DFT results

LDA predicts that Mn-for-Si substitution at the (011) twin boundary of C54-TiSi2 (3.53 solute atoms nm⁻², cell setting with a shortest and c longest) (remark: the functionals differ on the solute's moment) has a magnetic moment of the Mn impurity of 1.17 μB.

LDA predicts that Mn at the Σ17 (410)[001] symmetric tilt grain boundary in fcc Cu (sitting substitutionally on Cu positions, solute excess counted as 1.26 solute atoms per nm²) has a magnetic moment of the Mn impurity of 3.82 μB.

r2SCAN gives Mn at the bcc Mo Σ19(116)[1-10] STGB (sitting substitutionally on Mo positions, solute excess counted as 3.27 solute atoms per nm²) (remark: the functionals differ on the solute's moment) a magnetic moment of the Mn impurity of 2.14 μB.

r2SCAN gives Mn on the Co site at the Σ11 (113)[1-10] symmetric tilt grain boundary of fluorite-structured CoSi2 (solute coverage 2.13 atoms/nm²) (remark: the functionals differ on the solute's moment) a magnetic moment of the Mn impurity of 1.80 μB.

LDA predicts that Mn substituting for Al at the (211) twin boundary in θ-CuAl2 (solute coverage 2.71 atoms/nm²) (remark: may include another fault beside the boundary) has a magnetic moment of the Mn impurity of 2.97 μB.

PBEsol predicts that substitutional Mn (Ni site) at the (110) twin boundary of NiSi in the MnP structure (solute coverage 1.47 atoms/nm²) (remark: the functionals differ on the solute's moment) has a magnetic moment of the Mn impurity of 0.61 μB.

PBEsol gives Mn at the Σ5 (210)[001] symmetric tilt grain boundary in fcc Ir (sitting substitutionally on Ir positions, solute excess counted as 3.03 solute atoms per nm²) a magnetic moment of the Mn impurity of 3.51 μB.

PBEsol predicts that manganese on the Ni sublattice at the Σ3 (112)[1-10] symmetric tilt grain boundary in NiAl with the CsCl structure (solute coverage 2.49 atoms/nm²) has a magnetic moment of the Mn impurity of 2.32 μB.

LDA gives the C11b MoSi2 (112)[1-10] symmetric tilt GB with Mn on Si sites (solute coverage 1.22 atoms/nm²) (remark: the functionals differ on the solute's moment) a magnetic moment of the Mn impurity of 2.56 μB.

PBEsol gives manganese replacing aluminum at a Σ5 (310)[001] symmetrical tilt boundary in CsCl-structured RuAl (solute coverage 3.55 atoms/nm²) a magnetic moment of the Mn impurity of 3.10 μB.

PBEsol gives Mn at the Σ11 (113)[1-10] symmetric tilt grain boundary in fcc Rh (sitting substitutionally on Rh positions, solute excess counted as 2.78 solute atoms per nm²) a magnetic moment of the Mn impurity of 2.96 μB.

LDA gives Mn impurity at the hcp Ru (10-13)[1-210] symmetric tilt GB (sitting substitutionally on Ru positions, solute excess counted as 1.5 solute atoms per nm²) a magnetic moment of the Mn impurity of 1.94 μB.

LDA gives substitutional Mn on Sc sites at the Σ5 (210)[001] STGB in L1₂ Al3Sc (solute coverage 2.68 atoms/nm²) a magnetic moment of the Mn impurity of 2.62 μB.